Calculated properties

Pd5InBi2 (space group I4/mmm) by r²SCAN -> (ρλ)_max (worst transport axis) 16.9 ×10⁻¹⁶ Ω m²